We ran transition-state theory on r2SCAN+rVV10 on the reaction Ru(PhEt)(Et-chd) → Ru(PhEt)* + Et-chd (Ru(PhEt)(Et-chd) = (1-ethyl-1,4-cyclohexadiene)(ethylbenzene)ruthenium) at a full inhibitor layer of (dimethylamino)trimethylsilane (bound by SiMe3(NMe2) + H* → SiC3H9* + C2H7N; 2.8 per nm²) on a-SiO2 (4.1 OH/nm²) (in-plane cell area 1.45 nm², pressure of the gas 10 Pa) (remark: not checked against measurements; a higher saddle may lie on the way; crowded by its periodic images; from a constrained structure, not a true saddle; one patch of a glass that a learned potential made; the constraint may raise the top; the slab has a lower form; the top is only rough; with estimated vibrations) and found that its Arrhenius activation energy of the reaction from the adsorbed state (250 °C) is 3.99 eV, its log10 of the prefactor of the reaction from the adsorbed state in s⁻¹ (250 °C) is 13.1 and its log10 of the rate constant of the reaction from the adsorbed state in s⁻¹ (250 °C) is -25.4.